Simulation summary

amorphous In-Ga-Zn-O (In:Ga:Zn = 4:2:3), In atom (bonded to 5 O; 3.26 Å from the defect) at an O vacancy holding two H (charge 0; as two H on metals; the missing O was bonded to 3 In; nearest metals In at 1.9 Å, In at 2.2 Å, In at 2.3 Å, Zn at 2.9 Å and Zn at 3.2 Å); r2SCAN (remark: not checked against measurements; a learned potential made the glass; with the core hole its sign may differ); initial-state In 1s core-level shift (CLS) from the mean In binding energy in the defect-free film 0.16 eV; change in the atom's initial-state In 1s binding energy on introducing the defect -0.02 eV
amorphous In-Zn mixed oxide with a molar In-to-Zn ratio of 5:1, In atom (bonded to 5 O; to 6 O without the defect; 2.62 Å from the defect) at an O vacancy holding one H (charge +1; as H on metal; the missing O was bonded to 4 In and 1 Zn; nearest metals Zn at 1.9 Å, In at 2.4 Å, In at 2.6 Å, In at 2.8 Å and In at 2.8 Å); r2SCAN (remark: not checked against measurements; a learned potential made the glass; without the cell's charged background, about 0.2 eV higher per unit of positive charge; with the core hole its sign may differ); initial-state In 1s core-level shift (CLS) from the mean In binding energy in the defect-free film 0.22 eV; change in the atom's initial-state In 1s binding energy on introducing the defect 0.39 eV
amorphous In-Ga-Zn-O (In:Ga:Zn = 3:2:1), In atom (bonded to 5 O; to 6 O without the defect; 2.25 Å from the defect) at an O vacancy (charge 0; the missing O was bonded to 2 In and 1 Ga; nearest metals In at 1.8 Å, In at 2.3 Å, Ga at 2.6 Å, Ga at 3.0 Å and Ga at 3.3 Å); r2SCAN (remark: not checked against measurements; a learned potential made the glass; it may ionize in a larger cell; with the core hole its sign may differ); initial-state In 1s core-level shift (CLS) from the mean In binding energy in the defect-free film 0.40 eV; change in the atom's initial-state In 1s binding energy on introducing the defect 0.40 eV
amorphous In-Ga mixed oxide with a molar In-to-Ga ratio of 1:1, In atom (bonded to 5 O and 1 H; to 6 O without the defect; 1.97 Å from the defect) at an O vacancy holding two H (charge 0; as two H on metals; the missing O was bonded to 1 In and 2 Ga; nearest metals Ga at 1.8 Å, In at 2.1 Å, Ga at 2.9 Å, Ga at 3.0 Å and Ga at 3.3 Å); r2SCAN (remark: not checked against measurements; a learned potential made the glass; includes a lasting rearrangement of the glass; with the core hole its sign may differ); initial-state In 1s core-level shift (CLS) from the mean In binding energy in the defect-free film 0.20 eV; change in the atom's initial-state In 1s binding energy on introducing the defect 0.29 eV